First-principles data

β-Si$_{3}$N$_{4}$(0001) with 6.0 NH$_{2}$/nm² and 6.0 NH/nm², band of the free N-H stretch of hydrogen-bonded NH2 bonded to Si (one mode per cell) at the reacting site after the step N-HfCl2(NH2)* + NH3 → N-HfCl(NH2)2* + HCl (earlier: HfCl4 binds at N-H and loses Cl as HCl, then NH3 replaces the grafted group's Cl with NH2, releasing HCl), slab model with a cell area of 1.5 nm²
functional: GGA-PBEsol
remark: not checked against measurements; the product may have lower forms
IR intensity per cell from the dynamic dipole normal to the surface: 1.9 km/mol

HfO$_{2}$(-111) (monoclinic, hydroxylated, terminal OH 2.3/nm², bridging OH 2.3/nm²), band of the O-H stretch of OH bonded to two Hf (one mode per cell) at the reacting site after the step O-MoF5* + H2O → O-MoF4(OH)* + HF (earlier: MoF6 binds at O-H and loses F as HF), slab model with a cell area of 1.3 nm²
functional: rev-vdW-DF2
remark: not checked against measurements; other bonds also changed, which the equation doesn't show; the product may have lower forms
IR intensity per cell from the dynamic dipole normal to the surface: 17 km/mol

hydroxylated α-Al$_{2}$O$_{3}$(0001) (15.3 bridging OH/nm²), band of the rock of SiH2 bonded to Cl and O (mixed with the antisymmetric Al-O stretch of O bonded to two Al and Si; one mode per cell) at the reacting site after the step O-H* + SiH2Cl2 → O-SiH2Cl* + HCl, slab model with a cell area of 1.4 nm²
functional: r2SCAN+rVV10
remark: not checked against measurements; the product may have lower forms
IR intensity per cell from the dynamic dipole normal to the surface: 1.8 km/mol

adsorbate-free hexagonal La$_{2}$O$_{3}$(0001), band of the Hf-Cl stretch of Cl bonded to Hf (mixed with the La-O stretch of O bonded to Hf and two La; one mode per cell) at the reacting site after the step HfCl4 → HfCl3* + Cl*, slab model with a cell area of 1.2 nm²
functional: rev-vdW-DF2
remark: not checked against measurements; other bonds also changed, which the equation doesn't show; the product may have lower forms
IR intensity per cell from the dynamic dipole normal to the surface: 59 km/mol

alpha-cristobalite SiO$_{2}$ (101) surface carrying 4.9 × 10¹⁴ single silanols/cm², band of the rock of CH3 bonded to C (the highest in wavenumber of 5 such; 2 modes per cell) at the reacting site after the step O-SiMe3* + [AlMe2(OiPr)]2 → O-Al2Me3(OiPr)2* + SiMe4 (earlier: SiMe3(NMe2) binds at O-H and loses NMe2 as HNMe2), slab model with a cell area of 1.6 nm²
functional: rev-vdW-DF2
remark: not checked against measurements; the product may have lower forms
IR intensity per cell from the dynamic dipole normal to the surface: 1.3 km/mol

clean Ru(0001), band of the in-plane vibration of H bonded to three Ru (the higher in wavenumber of 2 such; one mode per cell) at the reacting site after the step OMe* → H2C=O* + H* (earlier: OMe is adsorbed alone), slab model with a cell area of 1.0 nm²
functional: GGA-PBEsol
remark: not checked against measurements; the product may have lower forms
IR intensity per cell from the dynamic dipole normal to the surface: 0.2 km/mol

a-InGaZnO$_{4}$ (6.9 OH/nm²), band of the symmetric Zr-O stretch of OH bonded to In and Zr (one mode per cell) at the reacting site after the step O-ZrCl3* + H2O → O-ZrCl2(OH)* + HCl (earlier: ZrCl4 binds at O-H and loses Cl as HCl), slab model with a cell area of 1.2 nm²
functional: GGA-PBEsol
remark: not checked against measurements; one small patch, and a learned potential made the glass; other bonds also changed, which the equation doesn't show; the product may have lower forms; less sure, as it couples to atoms that were held
IR intensity per cell from the dynamic dipole normal to the surface: 2.1 km/mol

clean Ir(111), band of the antisymmetric deformation of CH3 bonded to C (4 modes per cell) at the reacting site after the step ZnEt* → Zn* + Et* (earlier: ZnEt2 dissociates at its bond to Et), slab model with a cell area of 1.0 nm²
functional: GGA-PBEsol
remark: not checked against measurements; the product may have lower forms
IR intensity per cell from the dynamic dipole normal to the surface: 5.1 km/mol

clean AlN(10-10) slab, band of the rock of CH3 bonded to N (the higher in wavenumber of 2 such; 4 modes per cell) at the reacting site after the step Hf(NMe2)4 → Hf(NMe2)3* + NMe2*, slab model with a cell area of 0.9 nm²
functional: r2SCAN+rVV10
remark: not checked against measurements; the product may have lower forms
IR intensity per cell from the dynamic dipole normal to the surface: 33 km/mol

OH/4H-SiC(0001) (1 ML, Si on-top sites), band of the O-H stretch of hydrogen-bonded OH bonded to Si (the 3rd highest in wavenumber of 3 such; one mode per cell) at the reacting site after the step O-H* + HfCl4 → O-HfCl3* + HCl, slab model with a cell area of 1.0 nm²
functional: GGA-PBEsol
remark: not checked against measurements; an idealized termination; the product may have lower forms; rough, from few k-points
integrated IR absorption intensity per cell, summed over both in-plane polarisations: 1300 km/mol

Si(100)-(2×1):H with one H bonded to each Si of every dimer, band of the C-N stretch of N bonded to C and Mo (mixed with the rock of CH3 bonded to C; skeletal bend at C bonded to three C and N; the 2nd highest in wavenumber of 3 such; one mode per cell) at the reacting site after the step Si-H* + Mo(NtBu)2(NMe2)2 → Si-Mo(NtBu)2(NMe2)* + HNMe2, slab model with a cell area of 1.2 nm²
functional: GGA-PBEsol
remark: not checked against measurements; the product may have lower forms
IR intensity per cell from the dynamic dipole normal to the surface: 0.0 km/mol

clean Al(111), band of the umbrella of CH3 bonded to Si (3 modes per cell) at the reacting site before the step SiMe3* → SiMe2* + Me* (earlier: SiMe3(NMe2) dissociates at its bond to NMe2), slab model with a cell area of 1.1 nm²
functional: GGA-PBEsol
remark: not checked against measurements
IR intensity per cell from the dynamic dipole normal to the surface: 6.9 km/mol

H/Ge(111) at 1 ML coverage (one H atop each surface Ge), band of the skeletal bend at Hf bonded to Ge and three N (mixed with the skeletal bend at N bonded to two C and Hf; torsion of CH3 bonded to N; one mode per cell) at the reacting site after the step Ge-H* + Hf(NMe2)4 → Ge-Hf(NMe2)3* + HNMe2, slab model with a cell area of 1.2 nm²
functional: GGA-PBEsol
remark: not checked against measurements; the product may have lower forms
IR intensity per cell from the dynamic dipole normal to the surface: 7.3 km/mol

clean Mo(110), band of the bend of CH bonded to two C and two Mo (mixed with the C-C stretch of CH bonded to two C and two Mo; C-C stretch of CH bonded to two C and Mo; the 5th highest in wavenumber of 7 such; one mode per cell) at the reacting site before the step C5H5* + H* → CpH (earlier: CpH dissociates at a bond to H), slab model with a cell area of 1.1 nm²
functional: r2SCAN+rVV10
remark: not checked against measurements
IR intensity per cell from the dynamic dipole normal to the surface: 3.8 km/mol

clean GaN(10-10) slab, band of the symmetric N-C stretch of CH3 bonded to N (4 modes per cell) at the reacting site after the step Hf(NMe2)4 → Hf(NMe2)3* + NMe2*, slab model with a cell area of 1.0 nm²
functional: r2SCAN+rVV10
remark: not checked against measurements; the product may have lower forms
IR intensity per cell from the dynamic dipole normal to the surface: 53 km/mol

clean Rh(111), band of the rock of CH3 bonded to two Rh (the higher in wavenumber of 2 such; one mode per cell) at the reacting site after the step AlMe3 → AlMe2* + Me*, slab model with a cell area of 1.0 nm²
functional: r2SCAN+rVV10
remark: not checked against measurements; the product may have lower forms
IR intensity per cell from the dynamic dipole normal to the surface: 0.0 km/mol

clean Si0.25Ge0.75(001)-2×1, band of the Si-P stretch of PH2 bonded to Si (mixed with the motion of the slab's own bonds; one mode per cell) at the reacting site after the step PH3(g) → PH2* + H* (at the two atoms of one dimer (bare Si and bare Si)), 2.5 nm² cell
functional: GGA-PBEsol
remark: not checked against measurements; the product may have lower forms; rough, from few k-points
integrated IR absorption intensity per cell, summed over both in-plane polarisations: 5.9 km/mol

clean W(110), band of the C-C stretch of CH bonded to two C and W (mixed with the bend of CH bonded to two C and W; bend of CH bonded to two C and two W; the 3rd highest in wavenumber of 3 such; one mode per cell) at the reacting site after the step aniline → NHPh* + H* (aniline dissociates at a bond to H), slab model with a cell area of 1.1 nm²
functional: rev-vdW-DF2
remark: not checked against measurements; the product may have lower forms
IR intensity per cell from the dynamic dipole normal to the surface: 1.6 km/mol